Relaxed structures from a DFT study of a Si vacancy near the interface of nitrided SiO2 on Si0.75Ge0.25(110) strained to Si

They can include metastable forms and reference structures, such as a clean host or a free molecule. Learned potentials proposed many of the starting structures, and made any amorphous part.

A periodic cell (Ge24H4N8O68Si130, charge -1, net moment 1 μB), relaxed in HSE06:
234
Lattice="10.8886 0 0 0 11.5491 0 -0.7137 -0.4219 31.6983" pbc="T T T"
Si 1.355 7.775 0.531
Si 2.52 5.641 0.696
Si 7.752 1.757 0.877
Si 6.715 7.474 0.94
Si 2.829 9.532 0.899
Si 6.553 11.318 0.95
Si 7.979 5.493 0.959
Si 1.264 11.345 1.024
Si 2.371 1.882 1.094
Si 1.08 3.842 1.118
Si 7.979 9.439 1.063
Si 6.517 3.688 1.171
Ge 10.814 7.586 2.642
Si 9.32 1.759 2.729
Si 3.785 5.703 2.762
Si 9.335 5.672 2.859
Ge 5.326 7.509 2.894
Si 3.975 9.473 2.914
Si 9.366 9.492 2.933
Si 5.242 11.403 2.904
Si 10.733 11.401 2.916
Si 3.807 1.722 2.955
Ge 5.114 3.726 3.032
Si 10.61 3.73 2.972
Si 7.968 1.776 4.702
Si 1.162 3.725 4.824
Si 2.516 5.644 4.752
Si 8.01 5.651 4.819
Si 1.151 7.536 4.758
Ge 2.538 9.465 4.828
Si 6.607 11.425 4.817
Ge 2.49 1.752 4.912
Si 6.646 3.723 4.862
Si 6.623 7.518 4.89
Ge 7.993 9.47 4.885
Si 1.109 11.378 4.881
Ge 9.305 1.746 6.713
Si 3.905 5.617 6.696
Si 9.351 5.657 6.749
Si 10.713 7.559 6.737
Si 5.309 3.726 6.786
Ge 10.729 3.717 6.796
Si 5.255 7.54 6.793
Si 3.921 9.467 6.796
Si 5.306 11.366 6.792
Si 10.684 11.353 6.801
Ge 3.936 1.772 6.862
Si 9.341 9.451 6.852
Si 7.966 1.747 8.707
Si 6.627 3.67 8.711
Ge 2.557 5.615 8.693
Ge 7.984 5.63 8.707
Si 1.173 7.561 8.693
Si 6.588 7.563 8.742
Si 2.572 9.439 8.727
Si 6.64 11.366 8.736
Si 2.559 1.77 8.811
Si 1.191 3.66 8.761
Si 7.991 9.449 8.777
Ge 1.176 11.378 8.753
Si 9.326 1.74 10.639
Si 3.883 1.746 10.743
Si -0.167 3.627 10.663
Ge 5.27 3.686 10.666
Si 3.914 5.636 10.665
Ge 9.398 5.617 10.692
Si 5.266 7.537 10.684
Si -0.129 7.577 10.68
Si 3.874 9.416 10.69
Si 9.348 9.44 10.708
Ge 5.281 11.348 10.729
Si -0.206 11.371 10.708
Si 7.973 1.749 12.567
Si 1.162 3.644 12.584
Si 6.621 3.648 12.62
Ge 2.541 5.598 12.619
Si 2.55 9.46 12.636
Si 1.193 11.373 12.604
Si 2.546 1.736 12.675
Ge 7.982 5.615 12.682
Si 6.545 7.516 12.655
Si 1.178 7.553 12.653
Ge 8.038 9.381 12.729
Si 6.671 11.367 12.71
Ge 9.307 1.782 14.538
Si -0.155 3.697 14.516
Si 5.199 3.661 14.465
Si 5.321 -0.179 14.649
Si 3.911 1.703 14.616
Si 9.406 5.613 14.614
Si 5.174 7.493 14.567
Si 3.937 9.489 14.551
Ge -0.179 11.343 14.562
Si 0.021 7.424 14.719
Si 9.46 9.344 14.706
Ge 3.688 5.499 14.795
Si 1.414 3.883 16.226
Si 2.401 1.785 16.446
Si 6.473 3.724 16.388
Si 6.645 7.661 16.396
Si 1.115 -0.177 16.545
Ge 7.903 1.83 16.542
Ge 7.902 5.646 16.508
Si 2.611 9.559 16.479
Si 8.083 9.497 16.615
Si 6.618 -0.192 16.666
Ge 1.689 7.34 16.662
Si 3.541 5.934 17.947
Si 0.009 3.897 18.115
Si 4.916 3.881 18.128
Si 5.152 7.643 18.148
Si 9.459 1.999 18.33
Si 9.499 5.76 18.251
Si 0.056 7.572 18.348
Si 3.683 1.821 18.387
Si -0.253 -0.017 18.492
Si 5.098 -0.011 18.537
Si 9.49 9.43 18.548
Si 3.819 9.505 18.474
O 5.968 4.219 19.393
O 0.972 4.074 19.46
H 8.697 2.16 19.604
O 3.201 5.977 19.579
O 5.871 7.409 19.607
O 2.748 9.018 19.662
O 0.669 0.264 19.829
O 9.107 5.947 19.869
O 8.635 9.069 19.92
N 0.644 7.184 19.99
O 5.636 0.507 20.061
N 3.121 1.419 20.058
Si 1.841 8.174 20.732
Si 1.623 1.102 20.814
Si 10.281 6.408 20.922
Si 4.572 1.343 21.001
Si 5.859 4.115 21.012
Si 1.038 3.995 21.074
Si 3.406 5.791 21.175
Si 5.876 7.175 21.193
O 4.859 2.902 21.305
O 0.884 2.424 21.426
Si 8.513 8.506 21.435
N 5.127 5.621 21.537
O 2.49 4.524 21.593
O 7.391 7.365 21.641
O 1.089 9.326 21.601
O 7.248 3.592 21.713
N -0.218 4.957 21.786
N 2.806 7.257 21.88
O 9.792 7.621 21.895
O 5.141 8.366 22.023
O 1.944 0.213 22.116
O 8.242 9.813 22.327
O 8.195 0.97 22.429
O 4.63 0.696 22.48
Si 1.719 10.3 22.713
Si 7.737 2.498 22.841
Si 3.816 8.21 22.933
O 3.115 9.64 23.198
Si 9.978 4.558 23.316
Si 8.031 11.101 23.252
O 9.093 3.183 23.428
Si 5.494 0.821 23.839
O 6.437 2.185 23.823
O 8.971 5.714 23.835
O 0.73 10.431 23.95
O 6.543 11.131 23.902
O 0.406 4.468 24.274
O 4.239 7.665 24.406
O 9.085 10.946 24.462
O 6.722 6.858 24.718
O 4.432 0.716 25.075
Si 8.124 6.157 25.142
Si -0.355 10.639 25.086
Si 5.298 7.038 25.457
Si 0.872 5.181 25.638
O 0.73 6.815 25.612
O 4.731 5.602 25.878
O 8.991 7.264 25.933
O 0.034 0.397 25.964
H 7.833 4.995 25.991
O -0.305 9.304 26.012
O 2.346 4.644 26.051
Si -0.422 7.727 26.358
Si 4.16 -0.023 26.491
O 5.042 10.199 26.532
O -0.261 4.74 26.71
Si 3.786 4.739 26.823
O 5.521 7.788 26.89
O 2.648 11.056 26.911
O 4.65 3.381 27.059
Si -0.427 0.785 27.458
O 8.979 0.142 27.616
Si 5.635 9.206 27.644
O 4.691 0.902 27.689
O -0.444 2.363 27.723
O 7.168 9.65 27.895
O -0.288 7.503 27.956
Si -0.186 3.911 28.074
Si 4.841 2.365 28.309
O 3.535 5.371 28.297
Si 1.931 10.73 28.344
O 0.643 0.135 28.492
O 1.515 9.189 28.605
Si 8.209 10.661 28.591
O 1.27 4.145 28.708
O 9.624 4.521 29.111
O 4.815 9.229 29.071
O 6.195 2.31 29.195
Si 0.69 7.898 29.174
O 3.644 2.758 29.3
Si 2.302 5.218 29.346
O 9.351 9.758 29.279
O 1.717 6.703 29.469
O 2.985 11.052 29.547
O 7.417 0.008 29.675
O 8.589 2.388 30.01
Si 7.241 1.535 30.193
Si 4.011 10.004 30.267
Si 9.146 3.822 30.484
H 2.709 0.994 30.728
N -0.087 8.048 30.72
Si 9.691 9.358 30.8
Si 3.433 3.12 30.859
N 2.644 4.662 30.935
O 8.109 4.793 31.25
O 4.993 10.858 31.217
O 3.126 9.068 31.259
N 2.627 1.743 31.407
O -0.5 3.466 31.423
H 5.111 7.099 31.444
O 4.874 3.358 31.526
O 8.309 8.941 31.493
O -0.545 10.67 31.501

A periodic cell (Ge24H4N8O68Si130, charge -1, net moment 1 μB), relaxed in HSE06:
234
Lattice="10.8886 0 0 0 11.5491 0 -0.7137 -0.4219 31.6983" pbc="T T T"
Si 1.358 7.791 0.542
Si 2.525 5.657 0.7
Si 7.751 1.776 0.882
Si 6.718 7.501 0.934
Si 2.827 9.552 0.91
Si 6.545 11.34 0.947
Si 7.984 5.519 0.953
Si 1.263 11.366 1.026
Si 2.369 1.902 1.106
Si 1.082 3.865 1.129
Si 7.98 9.467 1.061
Si 6.524 3.713 1.173
Ge 10.813 7.63 2.643
Si 9.32 1.802 2.735
Si 3.79 5.744 2.762
Si 9.337 5.715 2.856
Ge 5.329 7.553 2.889
Si 3.977 9.518 2.921
Si 9.366 9.539 2.93
Si 5.241 11.449 2.905
Si 10.733 11.445 2.917
Si 3.808 1.768 2.965
Ge 5.12 3.77 3.035
Si 10.611 3.773 2.983
Si 7.971 1.837 4.71
Si 6.608 -0.059 4.817
Si 1.163 3.787 4.838
Si 2.519 5.704 4.752
Si 8.014 5.712 4.817
Si 1.154 7.597 4.753
Ge 2.54 9.526 4.831
Ge 2.491 1.816 4.92
Si 6.65 3.785 4.867
Si 6.626 7.579 4.883
Ge 7.992 9.533 4.878
Si 1.112 11.441 4.88
Ge 9.309 1.827 6.723
Si 3.908 5.695 6.693
Si 9.355 5.735 6.747
Si 10.715 7.639 6.725
Si 5.312 3.805 6.791
Ge 10.734 3.797 6.816
Si 5.258 7.619 6.784
Si 3.928 9.549 6.795
Si 9.344 9.533 6.839
Si 10.688 11.433 6.799
Si 5.31 11.451 6.793
Ge 3.938 1.855 6.867
Ge 1.181 -0.072 8.75
Si 6.645 -0.078 8.737
Si 7.976 1.85 8.722
Si 6.625 3.764 8.721
Ge 2.562 5.711 8.689
Ge 7.988 5.718 8.704
Si 1.18 7.66 8.672
Si 6.599 7.657 8.725
Si 2.585 9.54 8.727
Si 2.558 1.871 8.813
Si 1.194 3.76 8.789
Si 7.991 9.551 8.758
Si -0.137 7.691 10.637
Si -0.202 -0.059 10.704
Ge 5.291 -0.06 10.733
Si 3.872 1.86 10.748
Si 9.334 1.868 10.664
Si -0.144 3.743 10.715
Ge 5.267 3.794 10.681
Ge 9.405 5.72 10.687
Si 3.921 5.754 10.655
Si 5.281 7.645 10.662
Si 3.901 9.534 10.686
Si 9.352 9.564 10.678
Si 1.195 -0.077 12.599
Si 8.027 1.923 12.629
Si 1.21 3.776 12.644
Ge 2.559 5.746 12.614
Si 6.586 7.64 12.609
Si 1.153 7.678 12.598
Si 2.555 9.565 12.611
Si 6.686 -0.006 12.716
Si 2.55 1.838 12.694
Si 6.593 3.775 12.656
Ge 7.991 5.707 12.676
Ge 8.004 9.548 12.663
Si 5.15 3.827 14.511
Si 5.225 7.654 14.499
Si 3.945 9.622 14.521
Ge -0.183 -0.1 14.552
Si 3.915 1.835 14.635
Ge 9.448 1.971 14.588
Si 9.415 5.724 14.607
Si -0.131 7.639 14.582
Si 9.345 9.506 14.646
Si 5.329 -0.056 14.65
Si 0.044 3.938 14.675
Ge 3.695 5.809 14.795
Ge 1.55 7.487 16.318
Si 6.521 3.695 16.367
Si 6.577 7.624 16.406
Si 2.557 9.653 16.406
Si 1.117 -0.055 16.527
Ge 7.945 1.812 16.512
Si 2.454 1.878 16.505
Ge 7.899 5.65 16.486
Si 1.58 4.051 16.602
Si 8.036 9.469 16.615
Si 6.618 -0.195 16.666
Si 3.474 5.366 17.944
Si 4.908 7.378 18.03
Si 5.102 3.644 18.196
Si -0.052 3.778 18.229
Si 9.494 5.679 18.228
Si 0.099 7.454 18.26
Si 3.748 1.662 18.418
Si 9.397 1.905 18.377
Si 3.74 9.348 18.39
Si 5.096 -0.198 18.545
Si -0.243 -0.066 18.477
Si 9.542 9.355 18.481
O 6.158 4.037 19.435
O 5.631 7.212 19.506
H 8.617 2.046 19.639
O 0.895 3.955 19.575
O 3.149 5.632 19.56
O 2.695 8.925 19.619
O 0.668 0.211 19.823
O 9.103 5.862 19.841
N 0.642 7.074 19.936
O 8.687 9.032 19.862
O 5.607 0.309 20.087
N 3.132 1.336 20.083
Si 1.828 8.057 20.698
Si 1.631 1.011 20.831
Si 10.272 6.311 20.895
Si 4.586 1.211 21.017
Si 5.923 3.988 21.039
Si 5.822 7.046 21.091
Si 1.01 3.878 21.176
Si 3.397 5.608 21.162
O 4.926 2.765 21.292
O 7.36 7.284 21.416
Si 8.493 8.429 21.351
O 0.886 2.3 21.513
N 5.128 5.48 21.506
O 1.078 9.183 21.605
O 2.468 4.393 21.698
O 7.291 3.514 21.8
N -0.249 4.881 21.821
N 2.829 7.125 21.802
O 9.753 7.531 21.847
O 5.152 8.235 21.982
O 1.963 0.073 22.092
O 8.185 9.708 22.279
O 4.639 0.6 22.51
O 8.213 0.878 22.457
Si 1.723 10.17 22.7
Si 7.77 2.401 22.905
Si 3.824 8.078 22.884
O 3.122 9.504 23.157
Si 8.025 10.985 23.236
Si 9.961 4.497 23.358
O 9.119 3.094 23.502
Si 5.509 0.731 23.863
O 6.463 2.085 23.871
O 8.941 5.644 23.863
O 6.549 11.032 23.914
O 0.761 10.336 23.956
O 0.407 4.437 24.293
O 4.235 7.555 24.371
O 9.099 10.798 24.423
O 6.728 6.834 24.73
O 4.438 0.665 25.091
Si -0.34 10.568 25.074
Si 8.119 6.125 25.172
Si 5.296 6.993 25.457
O 0.745 6.786 25.629
Si 0.881 5.152 25.651
O 0.005 0.357 25.928
O 4.756 5.555 25.9
O 9.005 7.238 25.93
O -0.277 9.268 26.044
O 2.355 4.613 26.055
H 7.82 4.988 26.051
Si -0.412 7.691 26.375
Si 4.157 -0.056 26.51
O 5.047 10.172 26.547
O -0.255 4.719 26.72
Si 3.791 4.704 26.834
O 5.501 7.764 26.885
O 2.644 11.02 26.912
O 4.645 3.342 27.069
Si -0.442 0.753 27.427
O 8.961 0.116 27.597
O 4.679 0.869 27.712
O -0.449 2.332 27.702
Si 5.629 9.173 27.656
O 7.163 9.613 27.92
O -0.299 7.468 27.974
Si -0.187 3.877 28.076
Si 4.84 2.335 28.323
O 3.528 5.345 28.303
Si 1.919 10.703 28.342
O 0.627 0.103 28.463
O 1.512 9.161 28.608
Si 8.206 10.641 28.592
O 1.267 4.109 28.719
O 9.623 4.497 29.105
O 4.804 9.211 29.08
O 6.199 2.289 29.198
Si 0.683 7.877 29.184
O 3.649 2.743 29.315
O 9.362 9.752 29.275
Si 2.293 5.194 29.35
O 1.704 6.677 29.475
O 2.966 11.038 29.549
O 7.43 -0.003 29.681
O 8.594 2.381 30.025
Si 7.248 1.523 30.199
Si 4.005 10.002 30.27
Si 9.144 3.821 30.489
H 2.705 0.995 30.745
N -0.086 8.051 30.731
Si 9.699 9.368 30.801
Si 3.44 3.12 30.871
N 2.641 4.657 30.942
O 8.108 4.803 31.243
O 4.988 10.869 31.21
O 3.127 9.072 31.273
N 2.638 1.744 31.426
O -0.503 3.483 31.436
H 5.117 7.126 31.436
O 4.881 3.374 31.528
O 8.312 8.966 31.493
O -0.536 10.684 31.495

A periodic cell (Ge24H4N8O68Si130, charge -2), relaxed in HSE06:
234
Lattice="10.8886 0 0 0 11.5491 0 -0.7137 -0.4219 31.6983" pbc="T T T"
Si 1.359 7.792 0.532
Si 2.524 5.658 0.699
Si 7.752 1.775 0.881
Si 6.717 7.492 0.942
Si 2.832 9.55 0.899
Si 7.98 5.511 0.962
Si 6.555 11.333 0.952
Si 1.266 11.363 1.023
Si 2.374 1.9 1.093
Si 1.083 3.86 1.122
Si 7.984 9.456 1.066
Si 6.517 3.706 1.173
Ge 10.818 7.606 2.643
Si 9.323 1.78 2.733
Si 3.784 5.724 2.769
Si 9.338 5.692 2.86
Ge 5.326 7.53 2.895
Si 3.974 9.495 2.915
Si 9.369 9.513 2.934
Si 5.244 11.424 2.905
Si 10.736 11.422 2.916
Si 3.806 1.742 2.957
Ge 5.114 3.747 3.034
Si 10.615 3.751 2.977
Si 7.972 1.8 4.707
Si 1.162 3.749 4.835
Si 2.518 5.667 4.764
Si 8.012 5.674 4.819
Si 1.152 7.559 4.76
Ge 2.54 9.488 4.831
Si 6.609 11.45 4.818
Ge 2.491 1.776 4.916
Si 6.648 3.747 4.863
Si 6.624 7.54 4.889
Ge 7.994 9.493 4.884
Si 1.109 11.402 4.884
Ge 9.305 1.773 6.722
Si 3.908 5.642 6.711
Si 10.713 7.584 6.736
Ge 10.728 3.747 6.81
Si 5.314 3.752 6.788
Si 9.347 5.684 6.754
Si 5.261 7.564 6.794
Si 3.929 9.492 6.796
Si 5.311 11.393 6.796
Si 10.685 11.378 6.804
Ge 3.94 1.799 6.865
Si 9.34 9.477 6.852
Si 7.969 1.778 8.721
Si 6.621 3.698 8.719
Ge 2.563 5.644 8.716
Ge 7.985 5.655 8.717
Si 1.177 7.59 8.688
Si 6.588 7.59 8.746
Si 2.584 9.465 8.726
Ge 1.188 11.403 8.747
Si 6.639 11.397 8.744
Si 2.554 1.803 8.807
Si 1.191 3.693 8.777
Si 7.992 9.478 8.778
Si 9.353 1.764 10.642
Si 3.858 1.777 10.747
Si -0.152 3.662 10.692
Ge 5.26 3.709 10.676
Ge 9.405 5.645 10.701
Si 3.908 5.67 10.705
Si -0.122 7.605 10.671
Si 5.268 7.567 10.69
Si 3.88 9.447 10.693
Si 9.36 9.479 10.699
Si -0.185 11.397 10.703
Ge 5.268 11.398 10.729
Si 8.032 1.772 12.584
Si 6.666 3.645 12.587
Si 1.165 3.669 12.636
Si 6.589 7.568 12.627
Si 2.546 9.477 12.633
Si 1.181 11.378 12.622
Si 6.656 -0.12 12.708
Si 2.534 1.748 12.692
Ge 2.522 5.635 12.673
Ge 7.985 5.633 12.687
Si 1.143 7.592 12.664
Ge 8.014 9.46 12.686
Si 5.296 3.62 14.452
Si 3.922 9.512 14.549
Si 3.904 1.729 14.624
Ge 9.376 1.818 14.571
Si -0.107 3.787 14.597
Ge 4.013 5.606 14.627
Si 9.356 5.652 14.648
Si 5.298 7.612 14.565
Ge -0.211 11.319 14.578
Si 5.309 -0.163 14.657
Si -0.13 7.527 14.661
Si 9.317 9.375 14.703
Si 6.518 3.642 16.409
Si 1.413 3.88 16.415
Ge 1.562 7.388 16.444
Si 1.115 -0.179 16.541
Ge 7.911 1.745 16.527
Si 2.388 1.767 16.461
Ge 7.815 5.664 16.531
Si 2.579 9.55 16.467
Si 6.383 7.576 16.637
Si 7.97 9.367 16.657
Si 6.602 11.284 16.675
Si 3.309 5.458 16.913
Si 4.85 3.72 18.042
Si -0.119 3.822 18.15
Si 9.459 5.744 18.239
Si 0.07 7.526 18.294
Si 3.704 1.636 18.365
Si 9.391 1.91 18.361
Si 4.585 7.114 18.421
Si 5.072 -0.222 18.539
Si -0.257 -0.058 18.492
Si 3.744 9.291 18.491
Si 9.495 9.378 18.514
O 5.82 4.2 19.343
O 0.891 4.052 19.445
O 3.513 6.279 19.536
O 5.854 7.252 19.542
H 8.588 2.03 19.612
O 2.614 9.134 19.721
O 0.627 0.268 19.851
O 9.108 5.924 19.871
O 8.663 9.074 19.918
N 0.659 7.157 19.964
O 5.61 0.371 20.052
N 3.121 1.333 20.051
Si 1.623 1.08 20.815
Si 1.799 8.175 20.759
Si 10.295 6.393 20.899
Si 4.577 1.257 20.977
Si 1.062 4.002 21.037
Si 5.816 4.069 20.962
Si 3.473 5.866 21.101
Si 5.909 7.112 21.142
O 4.877 2.813 21.29
O 0.958 2.44 21.443
O 2.541 4.577 21.383
Si 8.533 8.492 21.415
O 7.242 3.557 21.628
N 5.157 5.577 21.568
O 7.412 7.353 21.599
O 1.032 9.277 21.693
N -0.178 4.959 21.789
N 2.789 7.257 21.898
O 9.803 7.597 21.883
O 5.156 8.315 21.96
O 1.903 0.196 22.132
O 8.251 9.785 22.334
O 8.203 0.955 22.39
O 4.64 0.633 22.474
Si 1.734 10.279 22.733
Si 7.734 2.491 22.774
Si 3.842 8.208 22.89
O 3.167 9.652 23.149
Si 8.058 11.094 23.227
Si 9.99 4.548 23.293
O 9.084 3.184 23.375
Si 5.515 0.807 23.815
O 6.444 2.18 23.775
O 8.992 5.705 23.837
O 6.584 11.134 23.915
O 0.833 10.414 24.042
O 0.402 4.444 24.282
O 4.274 7.697 24.383
O 9.144 10.962 24.415
O 6.737 6.847 24.716
O 4.459 0.723 25.067
Si 8.134 6.138 25.135
Si -0.326 10.639 25.093
Si 5.31 7.053 25.437
Si 0.866 5.18 25.632
O 0.724 6.815 25.609
O 4.719 5.628 25.871
O 8.989 7.24 25.95
O 0.035 0.401 25.982
H 7.837 4.972 25.978
O -0.334 9.305 26.027
O 2.341 4.649 26.056
Si -0.428 7.724 26.359
Si 4.168 -0.006 26.481
O 5.04 10.21 26.538
O -0.261 4.746 26.714
Si 3.785 4.759 26.818
O 5.537 7.8 26.878
O 2.654 11.08 26.91
O 4.657 3.405 27.06
Si -0.423 0.795 27.47
O 8.978 0.164 27.632
Si 5.639 9.213 27.639
O 4.695 0.922 27.681
O -0.435 2.373 27.74
O 7.17 9.666 27.899
O -0.278 7.505 27.96
Si -0.184 3.925 28.08
Si 4.846 2.383 28.304
O 3.535 5.387 28.296
Si 1.939 10.746 28.34
O 0.649 0.146 28.504
O 1.521 9.204 28.599
Si 8.208 10.676 28.597
O 1.268 4.167 28.72
O 9.621 4.533 29.114
O 4.821 9.232 29.071
O 6.199 2.324 29.192
Si 0.697 7.914 29.173
O 3.649 2.774 29.298
Si 2.307 5.237 29.349
O 9.352 9.771 29.28
O 1.73 6.725 29.478
O 2.996 11.063 29.544
O 7.417 0.02 29.684
O 8.589 2.401 30.017
Si 7.24 1.549 30.197
Si 4.018 10.013 30.264
Si 9.144 3.836 30.488
H 2.714 1.009 30.728
N -0.082 8.065 30.719
Si 9.695 9.372 30.8
Si 3.438 3.137 30.857
N 2.651 4.679 30.937
O 8.106 4.808 31.25
O 4.999 10.868 31.215
O 3.129 9.081 31.256
N 2.629 1.76 31.404
O -0.501 3.485 31.428
H 5.12 7.117 31.441
O 4.88 3.371 31.522
O 8.312 8.955 31.493
O -0.544 10.686 31.5

A periodic cell (Ge24H4N8O68Si130, charge -2), relaxed in HSE06:
234
Lattice="10.8886 0 0 0 11.5491 0 -0.7137 -0.4219 31.6983" pbc="T T T"
Si 1.363 7.784 0.537
Si 2.528 5.65 0.701
Si 7.759 1.764 0.878
Si 6.731 7.483 0.942
Si 2.84 9.54 0.902
Si 7.995 5.501 0.965
Si 6.558 11.324 0.951
Si 1.278 11.355 1.026
Si 2.388 1.891 1.102
Si 1.092 3.848 1.126
Si 7.992 9.451 1.068
Si 6.529 3.699 1.173
Ge 10.827 7.601 2.65
Si 9.331 1.773 2.733
Si 3.795 5.716 2.767
Si 9.35 5.685 2.864
Ge 5.339 7.521 2.895
Si 3.986 9.486 2.917
Si 9.379 9.508 2.937
Si 5.255 11.416 2.908
Si 10.747 11.416 2.918
Si 3.82 1.735 2.964
Ge 5.128 3.74 3.036
Si 10.625 3.743 2.982
Si 7.984 1.794 4.71
Si 1.175 3.743 4.839
Si 2.531 5.661 4.763
Si 8.027 5.669 4.825
Si 1.166 7.554 4.767
Ge 2.554 9.483 4.835
Si 6.621 11.444 4.822
Ge 2.506 1.771 4.923
Si 6.661 3.742 4.867
Si 6.637 7.535 4.891
Ge 8.008 9.488 4.89
Si 1.123 11.397 4.886
Ge 9.32 1.769 6.724
Si 3.92 5.639 6.711
Si 10.728 7.58 6.745
Ge -0.141 3.74 6.818
Si 5.328 3.75 6.793
Si 9.365 5.678 6.758
Si 5.273 7.562 6.794
Si 3.939 9.49 6.802
Si 5.325 11.389 6.801
Si 10.701 11.376 6.807
Ge 3.955 1.797 6.873
Si 9.356 9.473 6.857
Si 7.985 1.778 8.723
Si 6.64 3.697 8.722
Ge 2.579 5.641 8.719
Ge 8.002 5.654 8.719
Si 1.189 7.584 8.701
Si 6.604 7.588 8.742
Si 2.589 9.464 8.732
Si 6.657 11.394 8.748
Si 2.58 1.801 8.822
Si 1.21 3.689 8.789
Si 8.009 9.476 8.783
Ge 1.2 11.409 8.754
Si -0.177 -0.139 10.709
Si 9.352 1.777 10.655
Si -0.133 3.663 10.707
Ge 5.283 3.716 10.678
Ge 9.419 5.642 10.706
Si 3.922 5.665 10.707
Si -0.109 7.604 10.689
Si 5.283 7.563 10.681
Si 3.89 9.442 10.695
Si 9.383 9.482 10.703
Ge 5.292 11.379 10.738
Si 3.894 1.776 10.76
Si 1.207 -0.146 12.614
Si 7.993 1.781 12.58
Si 6.634 3.671 12.631
Si 6.607 7.573 12.617
Si 2.559 9.487 12.638
Si 6.68 -0.142 12.721
Si 2.554 1.771 12.694
Si 1.186 3.689 12.651
Ge 2.591 5.636 12.704
Ge 7.998 5.637 12.691
Si 1.196 7.573 12.663
Ge 8.071 9.435 12.714
Ge 9.334 1.816 14.549
Si 5.198 3.73 14.46
Si 5.251 7.566 14.501
Si 3.953 9.524 14.544
Ge -0.176 -0.187 14.568
Si 5.303 -0.124 14.648
Si 3.898 1.772 14.645
Si -0.109 3.72 14.609
Si 9.419 5.617 14.626
Si 0.017 7.44 14.715
Si 9.464 9.362 14.703
Ge 3.799 5.651 14.877
Si 6.483 3.717 16.371
Si 1.398 3.946 16.385
Si 6.642 7.677 16.382
Si 1.125 -0.165 16.544
Si 2.347 1.825 16.463
Ge 7.901 1.819 16.534
Ge 7.889 5.657 16.502
Si 2.594 9.564 16.457
Ge 1.693 7.335 16.629
Si 8.08 9.503 16.613
Si 6.606 -0.19 16.656
Si 3.48 5.84 17.834
Si 4.912 3.85 18.097
Si 5.086 7.584 18.09
Si -0.094 3.795 18.159
Si 9.474 5.71 18.255
Si 0.041 7.521 18.316
Si 3.671 1.794 18.372
Si 9.371 1.921 18.392
Si 3.805 9.475 18.442
Si -0.26 -0.047 18.487
Si 5.081 -0.039 18.526
Si 9.497 9.397 18.532
O 5.967 4.181 19.371
O 0.899 4.014 19.486
O 3.179 5.906 19.509
H 8.542 1.966 19.634
O 5.827 7.37 19.553
O 2.727 9.006 19.638
O 0.65 0.258 19.835
O 9.083 5.934 19.875
O 8.631 9.067 19.911
N 0.626 7.156 19.974
O 5.618 0.477 20.058
N 3.106 1.409 20.058
Si 1.824 8.15 20.697
Si 1.612 1.087 20.815
Si 10.265 6.39 20.913
Si 4.559 1.324 20.988
Si 5.85 4.093 20.984
Si 1.015 3.964 21.086
Si 3.388 5.757 21.103
Si 5.855 7.149 21.136
O 4.862 2.877 21.305
Si 8.495 8.487 21.412
O 0.882 2.397 21.473
N 5.11 5.597 21.497
O 2.473 4.505 21.574
O 7.369 7.346 21.594
O 1.073 9.292 21.588
O 7.242 3.583 21.704
N -0.232 4.945 21.799
N 2.801 7.227 21.828
O 9.77 7.602 21.889
O 5.133 8.342 21.985
O 1.939 0.181 22.11
O 8.216 9.786 22.325
O 8.185 0.956 22.422
O 4.619 0.678 22.475
Si 1.712 10.265 22.692
Si 7.726 2.488 22.827
Si 3.807 8.174 22.885
O 3.106 9.6 23.175
Si 8.019 11.083 23.236
Si 9.965 4.545 23.316
O 9.076 3.172 23.433
Si 5.487 0.812 23.825
O 6.429 2.176 23.816
O 8.965 5.702 23.851
O 0.733 10.397 23.944
O 6.537 11.123 23.903
O 0.39 4.45 24.286
O 4.232 7.637 24.37
O 9.083 10.931 24.443
O 6.719 6.857 24.716
O 4.429 0.717 25.07
Si 8.114 6.149 25.148
Si -0.359 10.623 25.067
Si 5.287 7.037 25.435
Si 0.863 5.175 25.636
O 0.719 6.809 25.612
O 0.031 0.383 25.949
O 4.729 5.603 25.878
O 8.98 7.252 25.948
H 7.812 4.994 26.003
O -0.319 9.297 26.011
O 2.341 4.644 26.052
Si -0.432 7.722 26.358
Si 4.163 -0.018 26.485
O 5.061 10.216 26.533
O -0.26 4.739 26.722
Si 3.782 4.742 26.819
O 5.503 7.798 26.868
O 2.656 11.045 26.907
O 4.649 3.385 27.059
Si -0.424 0.774 27.442
O 8.979 0.136 27.61
Si 5.637 9.206 27.636
O 4.68 0.909 27.689
O -0.438 2.352 27.715
O 7.175 9.636 27.9
O -0.292 7.506 27.959
Si -0.18 3.899 28.076
Si 4.844 2.37 28.307
O 3.532 5.372 28.295
Si 1.937 10.724 28.338
O 0.646 0.125 28.478
O 1.524 9.182 28.602
Si 8.211 10.657 28.588
O 1.276 4.129 28.714
O 9.634 4.51 29.116
O 4.817 9.231 29.064
O 6.201 2.311 29.187
Si 0.69 7.896 29.173
O 3.654 2.766 29.305
Si 2.302 5.212 29.346
O 9.36 9.764 29.28
O 1.708 6.694 29.465
O 2.987 11.051 29.545
O 7.418 0.009 29.667
O 8.594 2.385 30.013
Si 7.244 1.534 30.191
Si 4.017 10.007 30.264
Si 9.155 3.816 30.491
H 2.723 1.003 30.733
N -0.079 8.055 30.722
Si 9.704 9.369 30.802
Si 3.447 3.13 30.865
N 2.65 4.667 30.937
O 5.001 10.86 31.213
O 8.122 4.794 31.252
O 3.134 9.069 31.256
N 2.646 1.75 31.415
O -0.492 3.458 31.431
H 5.135 7.108 31.44
O 4.889 3.375 31.524
O 8.32 8.957 31.495
O -0.528 10.681 31.497
